Simulation summary

formula, system, theory, remark, m_Hirshfeld(Cu) [μ_B], total spin moment M_tot [μ_B]
one Cu atom on free-standing pristine monolayer GaSe, at the transition state for passing through, r2SCAN+rVV10, the spin state depends on the k-mesh, 0.11, 1
"one Cu atom on free-standing pristine graphene, at 6% biaxial tension", at its final position after adsorption, r2SCAN+rVV10, the spin state depends on the k-mesh, 0.66, 0.99